Mn3Sn (Fm-3m) was studied in HSE12 (remark: not the ground state), where its magnetic moment equals 3.0 μB per atom.